Computed values

One HF molecule in amorphous GeS2 was studied in rev-vdW-DF2 on r2SCAN+rVV10 geometries (remark: not checked against measurements; a learned potential made the glass), where its ΔE_sol (free gas → lowest-energy site, negative if exothermic, median over 5 cells) equals -0.43 eV.
Within HSE06 ΔSCF on r2SCAN geometries, the metal atom (of those within 4 Å) whose 1s level changes most at an O vacancy (charge +2) in amorphous multicomponent oxide with In, Ga and Zn cations in a mole ratio of 1:3:6 (remark: not checked against measurements; a learned potential made the glass; without the cell's charged background, about 0.2 eV higher per unit of positive charge; most sites include a lasting rearrangement of the glass) is found to have an avg. ΔBE(Ga 2p) (7 Ga sites, vs. mean Ga BE of the defect-free film) of 0.48 eV, a lowest Ga 2p binding energy shift among 7 Ga sites with respect to the Ga average in the defect-free film of -0.18 eV, a Ga 2p chemical shift with respect to the average Ga 2p binding energy in the defect-free film, highest of 7 sites where that atom is gallium of 0.93 eV, an avg. ΔBE(In 3d) (6 In sites, vs. mean In BE of the defect-free film) of 0.53 eV, a lowest In 3d binding energy shift among 6 In sites with respect to the In average in the defect-free film of 0.14 eV and an In 3d chemical shift with respect to the average In 3d binding energy in the defect-free film, highest of 6 sites where that atom is indium of 0.79 eV.
a slab model of the tetragonal ZrO2 (101) surface (P42/nmc, free-standing, 6 cation layers) (indices referred to a 3.6 × 3.6 × 5.2 Å cell, clean surfaces, 2 Ga substituting for Zr and 1 O vacancy per 45 Å² surface cell, dopants in the second cation layer from the surface) was studied in r2SCAN on r2SCAN+rVV10 geometries (remark: the same calculation in r2SCAN+rVV10 missed its lab check; the doped film is only metastable with the dopants in the middle), where its Ga segregation energy from the middle of the slab, negative values favourable equals -0.404 eV per Ga.
Within RPBE on rescaled r2SCAN geometries, a B interstitial in V2AlC (vanadium aluminum carbide) (P63/mmc) (p(B2H6) = p(H2) = 1 bar, assuming no compound formation) (remark: not checked against measurements) is found to have a log10 of the boron solubility (atoms per host atom) at 100 °C of -18.0, a log10 of the boron solubility (atoms per host atom) at 400 °C of -7.7 and a log10 of the boron solubility (atoms per host atom) at 800 °C of -2.7.
CH3OH* → CH3* + OH* on CH2CHCH2/Rh(111) (CH2CHCH2 precoverage = 3.0 nm⁻²) (simulation cell of 1.01 nm² in the surface plane) was studied in RPBE//rev-vdW-DF2 (remark: a lower path, on which other bonds change too, may exist; the reactant is unbound in this method, so this means little), where its ETS − EIS, with the adsorbed reactant as initial state equals 2.35 eV.
Nb_i migration in TaB2 (tantalum diboride) (P6/mmm) was studied in RPBE on r2SCAN geometries (remark: not checked against measurements), where its barrier to migration parallel to the (001) plane equals 1.20 eV, its upper bound on the 3D migration barrier equals 2.46 eV, its transition-state solution energy of Nb, highest saddle, vs. elemental bulk Nb equals 11.69 eV, its energy of the true interstitial relative to the lowest-energy configuration, in which it occupies a host site equals 0.08 eV and its Em for the direct interstitial mechanism, solute never residing on a host site equals 2.37 eV.
Within r2SCAN meta-GGA, Ir_Si at the extrinsic Frank partial in Si (silicon) (Fd-3m) (Burgers vector 1/3⟨111⟩, line along ⟨110⟩, fault plane (111), core structure: 5/7 ring, with every atom fourfold, one defect per 15.4 Å of line) is found to have a shortest interatomic distance from Ir in the bulk crystal (charge state +1) of 2.32 angstrom and a Löwdin charge of Ir in the bulk, charge state +1 of 0.17 e.
Within PBEsol ΔSCF on r2SCAN+rVV10 geometries, a surface Zn atom (bonded to O and 2 F, and to F of the adsorbate; 0.8 Å below the adsorbate-free surface's top heavy atom) beside reacted F2 (split into 2 × F (on Zn)) on fluorinated hexagonal (wurtzite) ZnO(10-10) with a surface F density of 11.9 nm⁻² (adsorbate coverage of 0.75 per nm²) (remark: its lab check passed, but had no case like this; the surface is metastable, as it has a lower form; its calibration, in a metal, may not carry over; other products may be lower) is found to have a Zn 2p3/2 binding energy (referenced to the vacuum level of the adsorbate-free surface, calibrated to one measured line) of 1028.09 eV.